Computed values

crystal  symmetry  system  theory  remark  result
trigonal PbCaSeO$_{6}$  P312  -  GGA-PBEsol  doubtful  harmonic average of the effective mass of holes over crystal directions 4.266 mₑ
Cs4Na2SbP  P-6m2  -  PBEsol+D3(BJ)  -  harmonic average of the effective mass of holes over crystal directions 2.230 mₑ
monoclinic C$_{2}$H$_{12}$B$_{2}$N$_{2}$  P2$_{1}$/c  -  BEEF-vdW  -  harmonic average of the effective mass of holes over crystal directions 2.790 mₑ
triclinic GaKBr$_{6}$  P1  uniaxial strain ∥ [001]: -1%  r²SCAN  doubtful  harmonic average of the effective mass of holes over crystal directions 3.005 mₑ
tetragonal AlLi$_{2}$H$_{5}$  P4/mmm  -  r²SCAN  -  harmonic average of the effective mass of holes over crystal directions 0.798 mₑ
monoclinic C$_{4}$H$_{4}$O$_{2}$  P2$_{1}$  under an applied pressure of 0.5 GPa  DFT-LDA  doubtful  harmonic average of the effective mass of holes over crystal directions 2.701 mₑ
orthorhombic ZrScNO$_{2}$  Imma  -  SCAN  -  harmonic average of the effective mass of holes over crystal directions 0.350 mₑ
CSe2  Pbcn  -  rMS-RPBEl  -  harmonic average of the effective mass of holes over crystal directions 1.043 mₑ
monoclinic C$_{6}$H$_{18}$SSi$_{2}$  C2/c  under an applied pressure of 6 GPa  EV93  doubtful  harmonic average of the effective mass of holes over crystal directions 3.381 mₑ
K2HgTiSe4  I-42m  -  GGA-PBEsol  -  harmonic average of the effective mass of holes over crystal directions 1.023 mₑ; modulus of rigidity (Hill average) 13.60 GPa; Young's modulus (Voigt–Reuss–Hill average) 34.65 GPa; elastic stiffness constant C$_{11}$ 42.96 GPa; elastic stiffness constant C$_{12}$ 14.65 GPa
orthorhombic Zn$_{3}$BeSe$_{2}$Te$_{2}$  Pmm2  -  SG4  -  harmonic average of the effective mass of holes over crystal directions 0.237 mₑ; modulus of rigidity (Hill average) 28.36 GPa; Young's modulus (Voigt–Reuss–Hill average) 73.51 GPa; 50th-percentile optical transition energy 4.878 eV; ν$_{VRH}$ 0.296
Ag2O6TiW  R3  -  GGA-PBEsol  -  harmonic average of the effective mass of holes over crystal directions 1.858 mₑ
monoclinic In$_{2}$Si$_{2}$O$_{7}$  P2$_{1}$/m  -  r2SCAN+D4  doubtful  harmonic average of the effective mass of holes over crystal directions 3.710 mₑ
orthorhombic ZrCdAg$_{2}$SSe$_{3}$  Amm2  -  r²SCAN  -  harmonic average of the effective mass of holes over crystal directions 0.499 mₑ
trigonal Al$_{3}$Ga$_{3}$P$_{4}$N$_{2}$  P3m1  -  r²SCAN  -  harmonic average of the effective mass of holes over crystal directions 0.316 mₑ; modulus of rigidity (Hill average) 60.24 GPa; Young's modulus (Voigt–Reuss–Hill average) 152.4 GPa; elastic stiffness constant C$_{11}$ 188.9 GPa; elastic stiffness constant C$_{12}$ 67.21 GPa
corundum-type In2O3  R-3c  -1.5% uniaxial strain along [1-100]  EV93  doubtful  harmonic average of the effective mass of holes over crystal directions 1.576 mₑ
C16H11BrO  P1  -  r2SCAN+rVV10  -  harmonic average of the effective mass of holes over crystal directions 2.493 mₑ
trigonal Al$_{2}$GaAs$_{3}$  P3m1  (0001) biaxial strain, ε = +3.6%  r²SCAN  -  harmonic average of the effective mass of holes over crystal directions 0.200 mₑ; average in-plane stress (σ$_{xx}$ + σ$_{yy}$)/2 (tensile > 0) 5.433 GPa
LuCuO3  Pbcm  +0.75% shear strain between [010] and [001]  GGA-PBEsol  -  harmonic average of the effective mass of holes over crystal directions 1.108 mₑ; 50th-percentile optical transition energy 2.319 eV; E$_{strained}$ − E$_{unstrained}$ 0.142 meV atom⁻¹; shear stress σ$_{s}$ 0.480 GPa
rhombohedral COS  R3m  -  r2SCAN+D3(BJ)  -  harmonic average of the effective mass of holes over crystal directions 3.583 mₑ
orthorhombic SnHg$_{2}$SiP$_{4}$  Aem2  -  r²SCAN  doubtful: the gap is so narrow that the bands may be inverted  harmonic average of the effective mass of holes over crystal directions 0.111 mₑ
monoclinic Lu$_{2}$Si$_{2}$O$_{7}$  C2/m  under an applied pressure of 4.5 GPa  TM  -  harmonic average of the effective mass of holes over crystal directions 2.581 mₑ
BaZrN2  P4/nmm  -  GGA-PBEsol  -  harmonic average of the effective mass of holes over crystal directions 0.456 mₑ
HgZn2Cd2STe4  P1  P1 order with 56% unlike pairs  r²SCAN  -  harmonic average of the effective mass of holes over crystal directions 0.228 mₑ; E − E(C2 ordering) 4.171 meV atom⁻¹
orthorhombic BiSc$_{2}$SbO$_{8}$  Cmmm  -  r²SCAN  -  harmonic average of the effective mass of holes over crystal directions 1.713 mₑ; modulus of rigidity (Hill average) 88.50 GPa; Young's modulus (Voigt–Reuss–Hill average) 228.0 GPa; ν$_{VRH}$ 0.288; v$_{L}$ (polycrystal) 6.975 km s⁻¹
Zn3InAlSe6  R3  +1.5% biaxial strain in the (0001) plane  GGA-PBEsol  -  harmonic average of the effective mass of holes over crystal directions 0.382 mₑ; 50th-percentile optical transition energy 4.903 eV; E$_{strained}$ − E$_{unstrained}$ 2.780 meV atom⁻¹; average in-plane stress (σ$_{xx}$ + σ$_{yy}$)/2 (tensile > 0) 1.281 GPa
monoclinic HgCu$_{2}$SiSSe$_{3}$  Cm  -  r²SCAN  -  harmonic average of the effective mass of holes over crystal directions 0.265 mₑ; 50th-percentile optical transition energy 3.868 eV
rhombohedral AuBa$_{2}$S$_{2}$Br  R$\bar{3}$m  -  vdW-DF  -  harmonic average of the effective mass of holes over crystal directions 3.073 mₑ
monoclinic N  C2/m  under an applied pressure of 1.5 GPa  GLLB-SC  doubtful: the differences between the cells may be largely numerical noise or rounding  harmonic average of the effective mass of holes over crystal directions 5.053 mₑ
trigonal SnSiO$_{4}$  P312  (0001) biaxial strain, ε = -1.5%  r²SCAN  doubtful: the cell's symmetry or starting geometry may have kept it from a lower structure  harmonic average of the effective mass of holes over crystal directions 1.492 mₑ; E$_{strained}$ − E$_{unstrained}$ 4.935 meV atom⁻¹; average in-plane stress (σ$_{xx}$ + σ$_{yy}$)/2 (tensile > 0) -2.505 GPa
ZnBH5  C2/c  -  GLLB-SC  doubtful  harmonic average of the effective mass of holes over crystal directions 2.121 mₑ
trigonal Ga$_{4}$In$_{3}$BN$_{8}$  P3m1  -  r²SCAN  -  harmonic average of the effective mass of holes over crystal directions 0.450 mₑ